Simulation summary

crystal  space group  method  result
zinc iron aluminum oxide ZnFeAlO4  Imma  r2SCAN+U  rms displacement of Al along the a axis at 298 K 0.065 angstrom; square root of the b-axis mean-square displacement of Al at 298 K 0.059 angstrom; root mean square atomic displacement (Al, ∥ c, 298 K) 0.060 angstrom; rms displacement of O along the a axis at 298 K 0.066 angstrom; square root of the b-axis mean-square displacement of O at 298 K 0.065 angstrom; root mean square atomic displacement (O, ∥ c, 298 K) 0.065 angstrom
KOH·H2O  P2_1/c  r2SCAN  rms displacement of K along the a axis at 298 K 0.150 angstrom; square root of the b-axis mean-square displacement of K at 298 K 0.149 angstrom; root mean square atomic displacement (K, ∥ c, 298 K) 0.150 angstrom; rms displacement of O along the a axis at 298 K 0.154 angstrom; square root of the b-axis mean-square displacement of O at 298 K 0.163 angstrom; root mean square atomic displacement (O, ∥ c, 298 K) 0.156 angstrom
lithium scandium sulfide LiScS2  R-3m  r2SCAN  root mean square atomic displacement (Li, ∥ c, 298 K) 0.154 angstrom; Li RMS displacement ⊥ c at 298 K 0.168 angstrom; root mean square atomic displacement (Sc, ∥ c, 298 K) 0.096 angstrom; Sc RMS displacement ⊥ c at 298 K 0.079 angstrom; root mean square atomic displacement (S, ∥ c, 298 K) 0.087 angstrom; S RMS displacement ⊥ c at 298 K 0.083 angstrom
Ca4N2S  Cmcm  r2SCAN  rms displacement of Ca along the a axis at 298 K 0.089 angstrom; square root of the b-axis mean-square displacement of Ca at 298 K 0.087 angstrom; root mean square atomic displacement (Ca, ∥ c, 298 K) 0.087 angstrom; rms displacement of N along the a axis at 298 K 0.096 angstrom; square root of the b-axis mean-square displacement of N at 298 K 0.090 angstrom; root mean square atomic displacement (N, ∥ c, 298 K) 0.092 angstrom
NaFe3S2O14H6  C2  r2SCAN+U  rms displacement of O along the a axis at 298 K 0.104 angstrom; square root of the b-axis mean-square displacement of O at 298 K 0.106 angstrom; root mean square atomic displacement (O, ∥ c, 298 K) 0.105 angstrom
blödite-type Na2Cd(SO4)2·4H2O  -  r2SCAN  rms displacement of O along the a axis at 298 K 0.132 angstrom; square root of the b-axis mean-square displacement of O at 298 K 0.144 angstrom; root mean square atomic displacement (O, ∥ c, 298 K) 0.140 angstrom
calcium carbide CaC6  R-3m  r2SCAN  root mean square atomic displacement (Ca, ∥ c, 298 K) 0.082 angstrom; Ca RMS displacement ⊥ c at 298 K 0.128 angstrom; root mean square atomic displacement (C, ∥ c, 298 K) 0.094 angstrom; C RMS displacement ⊥ c at 298 K 0.046 angstrom
Mn2Ba2As2O  C2/m  r2SCAN  rms displacement of As along the a axis at 298 K 0.091 angstrom; square root of the b-axis mean-square displacement of As at 298 K 0.088 angstrom; root mean square atomic displacement (As, ∥ c, 298 K) 0.090 angstrom; rms displacement of O along the a axis at 298 K 0.081 angstrom; square root of the b-axis mean-square displacement of O at 298 K 0.121 angstrom; root mean square atomic displacement (O, ∥ c, 298 K) 0.117 angstrom
SrNbO3  Pnma  r2SCAN  rms displacement of O along the a axis at 298 K 0.087 angstrom; square root of the b-axis mean-square displacement of O at 298 K 0.087 angstrom; root mean square atomic displacement (O, ∥ c, 298 K) 0.085 angstrom
CdSiN2  I-42d  r2SCAN  root mean square atomic displacement (Cd, ∥ c, 298 K) 0.085 angstrom; Cd RMS displacement ⊥ c at 298 K 0.070 angstrom; root mean square atomic displacement (Si, ∥ c, 298 K) 0.056 angstrom; Si RMS displacement ⊥ c at 298 K 0.054 angstrom; root mean square atomic displacement (N, ∥ c, 298 K) 0.069 angstrom; N RMS displacement ⊥ c at 298 K 0.063 angstrom
Ho(TeO3)Cl  Pnma  r2SCAN  rms displacement of Cl along the a axis at 298 K 0.134 angstrom; square root of the b-axis mean-square displacement of Cl at 298 K 0.188 angstrom; root mean square atomic displacement (Cl, ∥ c, 298 K) 0.121 angstrom; rms displacement of O along the a axis at 298 K 0.135 angstrom; square root of the b-axis mean-square displacement of O at 298 K 0.111 angstrom; root mean square atomic displacement (O, ∥ c, 298 K) 0.126 angstrom
AgCuCdSiTe4  I-4  r2SCAN+rVV10  root mean square atomic displacement (Ag, ∥ c, 298 K) 0.179 angstrom; Ag RMS displacement ⊥ c at 298 K 0.161 angstrom; root mean square atomic displacement (Cu, ∥ c, 298 K) 0.143 angstrom; Cu RMS displacement ⊥ c at 298 K 0.145 angstrom; root mean square atomic displacement (Cd, ∥ c, 298 K) 0.157 angstrom; Cd RMS displacement ⊥ c at 298 K 0.143 angstrom
FeMnSiO4  Pnma  r2SCAN+U  rms displacement of Mn along the a axis at 298 K 0.113 angstrom; square root of the b-axis mean-square displacement of Mn at 298 K 0.081 angstrom; root mean square atomic displacement (Mn, ∥ c, 298 K) 0.075 angstrom; rms displacement of Fe along the a axis at 298 K 0.072 angstrom; square root of the b-axis mean-square displacement of Fe at 298 K 0.079 angstrom; root mean square atomic displacement (Fe, ∥ c, 298 K) 0.081 angstrom
silver zinc gallium sulfide AgZn2GaS4  I-42m  r2SCAN  root mean square atomic displacement (Ag, ∥ c, 298 K) 0.149 angstrom; Ag RMS displacement ⊥ c at 298 K 0.140 angstrom; root mean square atomic displacement (Zn, ∥ c, 298 K) 0.112 angstrom; Zn RMS displacement ⊥ c at 298 K 0.109 angstrom; root mean square atomic displacement (Ga, ∥ c, 298 K) 0.090 angstrom; Ga RMS displacement ⊥ c at 298 K 0.096 angstrom
copper indium zirconium sulfide CuInZrS3  P2_1/m  r2SCAN  rms displacement of Cu along the a axis at 298 K 0.135 angstrom; square root of the b-axis mean-square displacement of Cu at 298 K 0.109 angstrom; root mean square atomic displacement (Cu, ∥ c, 298 K) 0.123 angstrom; rms displacement of In along the a axis at 298 K 0.203 angstrom; square root of the b-axis mean-square displacement of In at 298 K 0.196 angstrom; root mean square atomic displacement (In, ∥ c, 298 K) 0.244 angstrom
TiGeSi  C2/c  r2SCAN  rms displacement of Ti along the a axis at 298 K 0.058 angstrom; square root of the b-axis mean-square displacement of Ti at 298 K 0.064 angstrom; root mean square atomic displacement (Ti, ∥ c, 298 K) 0.056 angstrom; rms displacement of Ge along the a axis at 298 K 0.073 angstrom; square root of the b-axis mean-square displacement of Ge at 298 K 0.078 angstrom; root mean square atomic displacement (Ge, ∥ c, 298 K) 0.062 angstrom
Ho2ZnS2O14Te2  P-1  r2SCAN  rms displacement of Ho along the a axis at 298 K 0.080 angstrom; square root of the b-axis mean-square displacement of Ho at 298 K 0.077 angstrom; root mean square atomic displacement (Ho, ∥ c, 298 K) 0.078 angstrom; rms displacement of Zn along the a axis at 298 K 0.084 angstrom; square root of the b-axis mean-square displacement of Zn at 298 K 0.098 angstrom; root mean square atomic displacement (Zn, ∥ c, 298 K) 0.088 angstrom
zirconium palladium silicide ZrPdSi  Pnma  r2SCAN  rms displacement of Zr along the a axis at 298 K 0.059 angstrom; square root of the b-axis mean-square displacement of Zr at 298 K 0.064 angstrom; root mean square atomic displacement (Zr, ∥ c, 298 K) 0.060 angstrom; rms displacement of Pd along the a axis at 298 K 0.067 angstrom; square root of the b-axis mean-square displacement of Pd at 298 K 0.066 angstrom; root mean square atomic displacement (Pd, ∥ c, 298 K) 0.065 angstrom
sodium neodymium ruthenium oxide NaNd2RuO6  P2_1/c  r2SCAN  rms displacement of Na along the a axis at 298 K 0.087 angstrom; square root of the b-axis mean-square displacement of Na at 298 K 0.085 angstrom; root mean square atomic displacement (Na, ∥ c, 298 K) 0.081 angstrom; rms displacement of Nd along the a axis at 298 K 0.079 angstrom; square root of the b-axis mean-square displacement of Nd at 298 K 0.069 angstrom; root mean square atomic displacement (Nd, ∥ c, 298 K) 0.077 angstrom
SnAl2O4F2  Pnma  r2SCAN  rms displacement of Al along the a axis at 298 K 0.064 angstrom; square root of the b-axis mean-square displacement of Al at 298 K 0.062 angstrom; root mean square atomic displacement (Al, ∥ c, 298 K) 0.068 angstrom; rms displacement of Sn along the a axis at 298 K 0.062 angstrom; square root of the b-axis mean-square displacement of Sn at 298 K 0.063 angstrom; root mean square atomic displacement (Sn, ∥ c, 298 K) 0.062 angstrom
barium strontium iron oxide Ba2SrFe2O6  I4/mmm  r2SCAN+U  root mean square atomic displacement (Ba, ∥ c, 298 K) 0.077 angstrom; Ba RMS displacement ⊥ c at 298 K 0.076 angstrom; root mean square atomic displacement (Sr, ∥ c, 298 K) 0.074 angstrom; Sr RMS displacement ⊥ c at 298 K 0.074 angstrom; root mean square atomic displacement (Fe, ∥ c, 298 K) 0.070 angstrom; Fe RMS displacement ⊥ c at 298 K 0.067 angstrom
calcium copper germanide CaCu2Ge2  I4/mmm  r2SCAN  root mean square atomic displacement (Ca, ∥ c, 298 K) 0.100 angstrom; Ca RMS displacement ⊥ c at 298 K 0.086 angstrom; root mean square atomic displacement (Cu, ∥ c, 298 K) 0.093 angstrom; Cu RMS displacement ⊥ c at 298 K 0.108 angstrom; root mean square atomic displacement (Ge, ∥ c, 298 K) 0.089 angstrom; Ge RMS displacement ⊥ c at 298 K 0.089 angstrom
cesium thulium cadmium telluride CsTmCdTe3  Cmcm  r2SCAN+rVV10  rms displacement of Cs along the a axis at 298 K 0.150 angstrom; square root of the b-axis mean-square displacement of Cs at 298 K 0.143 angstrom; root mean square atomic displacement (Cs, ∥ c, 298 K) 0.181 angstrom; rms displacement of Tm along the a axis at 298 K 0.103 angstrom; square root of the b-axis mean-square displacement of Tm at 298 K 0.132 angstrom; root mean square atomic displacement (Tm, ∥ c, 298 K) 0.106 angstrom
IrS4  P21/c  r2SCAN+rVV10  rms displacement of Ir along the a axis at 298 K 0.092 angstrom; square root of the b-axis mean-square displacement of Ir at 298 K 0.072 angstrom; root mean square atomic displacement (Ir, ∥ c, 298 K) 0.073 angstrom; rms displacement of S along the a axis at 298 K 0.097 angstrom; square root of the b-axis mean-square displacement of S at 298 K 0.085 angstrom; root mean square atomic displacement (S, ∥ c, 298 K) 0.096 angstrom